formula	symmetry	case	method	calculated widest DOS gap near the Fermi level E_F [eV]	calculated occupied-unoccupied gap [eV]
Mg3CdZn4S8	#8	Li substituting for Mg (site 2 of 3), 1 in 6	r2SCAN+D3(BJ)	2.940	0.000